First-principles data

## body-centered cubic Li(110) deposited on rhombohedral B(10-11)
r2SCAN+rVV10 results
shortest distance across: 2.09 Å

## MgCu2-type HfMo2(110) deposited on B1 MgO(100)
r2SCAN+rVV10 results
shortest distance across: 2.20 Å
interface dipole: 2.51 eV

## orthorhombic Ni2Si(100) deposited on cubic spinel ZnAl2S4(100)
r2SCAN+rVV10 results
shortest distance across: 2.19 Å
interface dipole: -0.397 eV

## orthorhombic CuSe2(010) deposited on cubic ZnS(100)
r2SCAN+rVV10 results
shortest distance across: 2.54 Å
interface dipole: -0.489 eV

## P6222 CrSi2(10-10) on F-43m SiGe(110)
r2SCAN+rVV10 results
shortest distance across: 2.30 Å

## face-centered cubic Pd(110) deposited on cubic Mg3P2(110)
r2SCAN+rVV10 results
shortest distance across: 2.21 Å
interface dipole: 0.973 eV

## delafossite PtCoO2(01-12) deposited on monoclinic Ga2O3(100)
r2SCAN+rVV10 results
shortest distance across: 1.93 Å
interface dipole: 0.303 eV

## Fm-3m Ir(100) on P4/nmm LiOH(001)
r2SCAN+rVV10 results
shortest distance across: 2.12 Å
interface dipole: 3.05 eV

## cubic YMg(100) deposited on SnSe(010) [Cmcm]
r2SCAN+rVV10 results
shortest distance across: 2.76 Å
interface dipole: -0.831 eV

## cubic TaN(100) deposited on orthorhombic SrZnO2(101)
r2SCAN+rVV10 results
shortest distance across: 2.03 Å
interface dipole: 1.34 eV

## cubic LaPt2(111) deposited on hexagonal BN(0001)
r2SCAN+rVV10 results
shortest distance across: 2.98 Å

## tetragonal Sn(101) deposited on cubic BeS(111)B, lattice match 2
r2SCAN+rVV10 results
shortest distance across: 2.41 Å
interface dipole: -0.687 eV